formula & symmetry & theory & remark & crystallographic density Dx [g/cc] \\
\hline
AgF₆O₂SSb & P2₁/c & r2SCAN & - & 4.03 \\
AuSnSbTe3 & P21/m & r2SCAN+rVV10 & - & 7.61 \\
CaGaO₅Sb & C2/c & r2SCAN & elastically unstable & 5.07 \\
InSiSr₄ & C2/c & r2SCAN & - & 3.56 \\